Calculated properties

We ran GGA-PBEsol on Cd2SeTe (11-20) in P3m1, #156 (8.9 Å thick layer) and found that its EA is 4.1 eV.
When the (010) surface of AlTaO4 in Pbcn (16.9 Å film) is calculated with PBE0@PBE, the EA is 2.8 eV.
When GaAl2PAs2 (11-20) in P3m1, #156 (5.9 Å thick layer) is calculated with SCAN, the EA is 5.1 eV.
When a nanosheet of SnCdSSe in R3m, #160 (3 layers thick) is calculated with rev-vdW-DF2 (remark: doubtful), the EA is 4.6 eV.
When wurtzite magnesium telluride (10-10) in P63mc, #186 (7.9 Å thick layer) is calculated with r²SCAN, the EA is 3.1 eV.
We ran GGA-PBEsol on SnGeTe2 (010) in Cm, #8 (6.4 Å thick layer) and found that its EA is 4.3 eV.
We ran PBE0@PBE on the (010) surface of SnGeO4 in Cmmm (9.8 Å film) and found that its EA is 5.7 eV.
When a nanosheet of SnGeTeSe is calculated with r2SCAN+rVV10 (remark: doubtful), the EA is 3.6 eV.
We ran GGA-PBE on In3P2Sb (100) in I-4m2, #119 (8.6 Å thick layer) and found that its EA is 3.8 eV.
When PbSiGe2 (11-20) in R3m, #160 (4.2 Å thick layer) is calculated with RPBE, the EA is 4.2 eV.
We ran HSE06@PBE on NaCl-type barium selenide (110) (13.9 Å thick layer) and found that its EA is 1.9 eV. Measurements on BaSe (cubic, Fm-3m) find an electron affinity of 0.95 eV (298 K).
We ran r²SCAN on the (010) surface of SnGeSiN4 in P21/m (6.3 Å film) and found that its EA is 5.1 eV.